Computed values

compound; space group; system; functional; result
Ba₂CuGe₃Zn₄; #115; -; r2SCAN+SOC; calculated energy gap 0.00 eV
SrCaAg2AsP; P-3m1; 2 + 2 superlattice; HSE; reciprocal of the direction-averaged inverse hole effective mass 0.094 m_e